Formula & Symmetry & Case & Theory & Incompressibility [GPa] & observed \\
\hline
Mg$_4$ZnTi$_{15}$N$_{20}$ & No. 83 & - & r2SCAN meta-GGA & 271 & - \\
calcium niobium oxynitride & No. 26 & - & r2SCAN meta-GGA & 147 & - \\
lithium oxide & No. 136 & - & r2SCAN meta-GGA & 71 & Li2O (anti-fluorite, Fm-3m): bulk modulus = 90 GPa \\
Sc$_3$Zr$_5$Ti & No. 189 & - & DFT (PBEsol) & 87 & - \\
Ni$_2$Be$_2$P & No. 156 & - & r2SCAN meta-GGA & 176 & - \\
Pb6ZrO8 & I4/mmm & - & r2SCAN meta-GGA & 32 & - \\
Ge$_3$TeSe$_2$ & No. 12 & - & r²SCAN+rVV10 & 29 & - \\
LiZrSe$_2$ & No. 141 & - & r2SCAN meta-GGA & 72 & - \\
β-bismuth monoiodide & - & - & r²SCAN+rVV10 & 14 & - \\
CsBaSb & P4/nmm & - & r2SCAN meta-GGA & 13 & - \\
cubic Laves phase LuCo$_2$ & No. 227 & nonmagnetic calculation & r2SCAN meta-GGA & 162 & - \\
LaMoBO$_6$ & No. 4 & - & r2SCAN meta-GGA & 101 & - \\
MgGa$_2$Te$_4$ & No. 82 & - & r²SCAN+rVV10 & 32 & - \\
NdAsSe & No. 11 & - & r²SCAN+rVV10 & 71 & - \\
Mg$_3$Rh$_4$Al & No. 229 & - & r2SCAN meta-GGA & 150 & - \\
BaWO$_3$F$_2$ & No. 57 & - & r2SCAN meta-GGA & 34 & - \\